At the r²SCAN with a full core hole level, a hydroxyl's O at interstitial H (charge +1) in a-InGaZnO₄ (cooling rate 270 K/ps) (remark: such values missed their lab check; a learned potential made the glass; some sites include a lasting rearrangement of the glass) shows an O K-edge onset (σ = 0.25 Mb, 1 eV broadening, calibrated to expt. ZnO peak, avg. of 36 sites) of 533.52 eV, a lowest O K-edge XAS onset energy among 36 sites (at a cross section of 0.25 Mb, broadened by 1 eV, aligned to the experimental ZnO peak) of 532.70 eV, a 36-site maximum of the O K-shell photoabsorption threshold Eth (0.25 Mb crossing, 1 eV smearing, calibrated to the experimental ZnO peak position) of 534.27 eV, a standard deviation (1σ) of the O K-edge absorption onset over 36 sites of 0.41 eV, an average O K-edge XAS onset for the 7 atoms with 2 In and 1 Zn nearest neighbors (σ_abs = 0.25 Mb, 1 eV broadening, calibrated against the measured peak of ZnO) of 533.19 eV and an average O K-edge XAS onset for the 4 atoms with 1 In and 1 Ga nearest neighbors (σ_abs = 0.25 Mb, 1 eV broadening, calibrated against the measured peak of ZnO) of 533.62 eV.
At the r²SCAN with a full core hole level, the mean spectrum of 8 random O atoms in amorphous In-Ga-Zn-O (In:Ga:Zn = 3:1:1) (no defects, quench #8, broadening = 1 eV, energy calibrated to expt. ZnO peak) (remark: such values missed their lab check; a learned potential made the glass) shows an O K-edge XANES onset energy at σ = 0.25 Mb of 531.66 eV, a centroid energy of the O K-edge absorption spectrum between 528 and 548 eV of 538.39 eV, an E_peak (O K-edge XAS, peak 1 of 2) of 534.0 eV and an O K-edge NEXAFS peak energy (2nd peak out of 2) of 537.7 eV.
At the LAK with a full core hole on r²SCAN geometries level, the mean spectrum of 8 random O atoms in amorphous In-Ga-Zn-O (In:Ga:Zn = 2:2:1) (no defects, quench #8, broadening = 1 eV, energy calibrated to expt. ZnO peak) (remark: such values missed their lab check; a learned potential made the glass) shows an O K-edge XANES onset energy at σ = 0.25 Mb of 532.06 eV, a centroid energy of the O K-edge absorption spectrum between 528 and 548 eV of 538.53 eV, an E_peak (O K-edge XAS, peak 1 of 2) of 533.9 eV and an O K-edge NEXAFS peak energy (2nd peak out of 2) of 538.2 eV.
According to r²SCAN with a full core hole, an O atom (of a hydroxyl; neighbours Ga at 1.93 Å (which has 4 O), Ga at 2.03 Å (5 O), In at 2.46 Å (6 O); H at 0.997 Å; 1.0 Å from the defect) at interstitial H (charge +1; as a hydroxyl; nearest metals Ga at 2.5 Å, In at 2.6 Å, Ga at 2.6 Å, Ga at 2.7 Å and In at 2.8 Å) in amorphous InGaO_x (In/Ga = 1/5) (broadened by 1 eV, energy scale aligned to the experimental peak of ZnO) (remark: such values missed their lab check; a learned potential made the glass) has an O K-edge XANES onset energy at σ = 0.25 Mb of 534.13 eV, a centroid energy of the O K-edge absorption spectrum between 528 and 548 eV of 539.63 eV, an E_peak (O K-edge XAS, peak 1 of 2) of 535.8 eV and an O K-edge NEXAFS peak energy (2nd peak out of 2) of 538.2 eV.
At the r²SCAN with a full core hole level, an O atom (neighbours Ga at 1.81 Å (which has 4 O), Zn at 1.83 Å (3 O), Zn at 1.96 Å (4 O); 2.87 Å from the defect) at an O vacancy (charge +2; the missing O was bonded to 1 In, 1 Ga and 1 Zn; nearest metals Zn at 2.4 Å, Ga at 2.8 Å, In at 2.9 Å, Ga at 3.1 Å and Ga at 3.2 Å) in amorphous In-Ga-Zn-O (In:Ga:Zn = 1:2:1) (broadened by 1 eV, energy scale aligned to the experimental peak of ZnO) (remark: such values missed their lab check; a learned potential made the glass) shows an O K-edge XANES onset energy at σ = 0.25 Mb of 532.04 eV, a centroid energy of the O K-edge absorption spectrum between 528 and 548 eV of 538.43 eV, an E_peak (O K-edge XAS, peak 1 of 3) of 535.0 eV, an O K-edge NEXAFS peak energy (2nd peak out of 3) of 538.3 eV and an O K-edge XANES peak position (peak 3 of 3) of 544.0 eV.
According to r²SCAN with a full core hole, an O atom (neighbours Ga at 1.85 Å (which has 4 O), In at 2.08 Å (4 O), In at 2.16 Å (6 O)) in amorphous InGaO_x (In/Ga = 2/1) (no defects, quench #6, broadening = 1 eV, energy calibrated to expt. ZnO peak) (remark: such values missed their lab check; a learned potential made the glass) has an O K-edge XANES onset energy at σ = 0.25 Mb of 531.97 eV, a centroid energy of the O K-edge absorption spectrum between 528 and 548 eV of 538.15 eV, an E_peak (O K-edge XAS, peak 1 of 3) of 534.5 eV, an O K-edge NEXAFS peak energy (2nd peak out of 3) of 536.6 eV and an O K-edge XANES peak position (peak 3 of 3) of 538.3 eV.
According to r²SCAN with a full core hole, an O atom (neighbours Ga at 1.75 Å (which has 3 O), In at 2.15 Å (5 O), In at 2.26 Å (7 O); 2.79 Å from the defect) at an O vacancy (charge +2; the missing O was bonded to 2 Ga; nearest metals Ga at 2.2 Å, Ga at 2.7 Å, Ga at 2.9 Å, In at 3.4 Å and In at 3.5 Å) in amorphous InGaO_x (In/Ga = 1/2) (broadened by 1 eV, energy scale aligned to the experimental peak of ZnO) (remark: such values missed their lab check; a learned potential made the glass) has an O K-edge XANES onset energy at σ = 0.25 Mb of 530.68 eV, a centroid energy of the O K-edge absorption spectrum between 528 and 548 eV of 538.53 eV, an E_peak (O K-edge XAS, peak 1 of 5) of 532.3 eV, an O K-edge NEXAFS peak energy (2nd peak out of 5) of 534.0 eV, an O K-edge XANES peak position (peak 3 of 5) of 537.3 eV and a X-ray absorption peak energy Ep (O K edge, 4th of 5 peaks) of 540.1 eV.
According to r²SCAN with a full core hole, an O atom (neighbours Ga at 1.89 Å (which has 4 O), Zn at 2.00 Å (4 O), Zn at 2.04 Å (3 O), Zn at 2.11 Å (5 O); 2.8 Å from the defect) at an O vacancy (charge +2; the missing O was bonded to 1 Ga and 3 Zn; nearest metals Zn at 2.1 Å, Zn at 2.3 Å, Zn at 2.5 Å, Ga at 3.1 Å and Zn at 3.3 Å) in amorphous Ga-Zn oxide (Ga:Zn = 1:2) (1 eV broadening, energy scale calibrated to ZnO's measured peak) (remark: such values missed their lab check; a learned potential made the glass; includes a lasting rearrangement of the glass) has an O K-edge XANES onset energy at σ = 0.25 Mb of 532.04 eV, a centroid energy of the O K-edge absorption spectrum between 528 and 548 eV of 538.53 eV, an E_peak (O K-edge XAS, peak 1 of 3) of 533.5 eV, an O K-edge NEXAFS peak energy (2nd peak out of 3) of 535.9 eV and an O K-edge XANES peak position (peak 3 of 3) of 542.3 eV.
At the LAK with a full core hole on r²SCAN geometries level, the mean spectrum of 8 random O atoms in amorphous GaZnO_x (Ga/Zn = 5/1) (no defects, quench #6, broadening = 1 eV, energy calibrated to expt. ZnO peak) (remark: such values missed their lab check; a learned potential made the glass) shows an O K-edge XANES onset energy at σ = 0.25 Mb of 532.57 eV, a centroid energy of the O K-edge absorption spectrum between 528 and 548 eV of 538.80 eV and an O K-edge NEXAFS peak energy (sole peak) of 534.5 eV.
At the LAK with a full core hole on r²SCAN geometries level, an O atom (neighbours Ga at 1.85 Å (which has 4 O), Zn at 2.04 Å (5 O), In at 2.10 Å (5 O)) in amorphous In-Ga-Zn-O (In:Ga:Zn = 2:3:1) (lower-energy rearrangement of defect-free quenched sample 2, with a broadening of 1 eV, photon energies calibrated to the peak measured for ZnO) (remark: such values missed their lab check; a learned potential made the glass) shows an O K-edge XANES onset energy at σ = 0.25 Mb of 531.35 eV, a centroid energy of the O K-edge absorption spectrum between 528 and 548 eV of 538.33 eV, an E_peak (O K-edge XAS, peak 1 of 3) of 534.0 eV, an O K-edge NEXAFS peak energy (2nd peak out of 3) of 537.2 eV and an O K-edge XANES peak position (peak 3 of 3) of 544.7 eV.
According to r²SCAN with half a core hole, an O atom (neighbours Zn at 1.95 Å (which has 4 O), Zn at 2.00 Å (5 O), In at 2.20 Å (6 O), In at 2.35 Å (6 O)) in amorphous In-Zn oxide (In:Zn = 1:1) (defect-free, quenched sample 6, 1 eV broadening, energy scale calibrated to ZnO's measured peak) (remark: such values missed their lab check; a learned potential made the glass) has an O K-edge XANES onset energy at σ = 0.25 Mb of 531.44 eV, a centroid energy of the O K-edge absorption spectrum between 528 and 548 eV of 538.55 eV, an E_peak (O K-edge XAS, peak 1 of 3) of 534.4 eV, an O K-edge NEXAFS peak energy (2nd peak out of 3) of 540.0 eV and an O K-edge XANES peak position (peak 3 of 3) of 544.1 eV.
At the LAK with a full core hole on r²SCAN geometries level, an O atom (neighbours Ga at 1.85 Å (which has 4 O), Zn at 1.99 Å (4 O), In at 2.12 Å (6 O), In at 2.33 Å (5 O)) in amorphous In-Ga-Zn-O (In:Ga:Zn = 2:1:1) (no defects, quench #5, broadening = 1 eV, energy calibrated to expt. ZnO peak) (remark: such values missed their lab check; a learned potential made the glass) shows an O K-edge XANES onset energy at σ = 0.25 Mb of 532.56 eV, a centroid energy of the O K-edge absorption spectrum between 528 and 548 eV of 538.67 eV, an E_peak (O K-edge XAS, peak 1 of 2) of 534.3 eV and an O K-edge NEXAFS peak energy (2nd peak out of 2) of 538.2 eV.